| Compound | Method | Elastic constant C33 [GPa] | Elastic constant C44 [GPa] | Elastic constant C66 [GPa] |
|---|---|---|---|---|
| Nb₂CAs MAX phase | vdW-DF3-opt2 | 350 | 173 | 113 |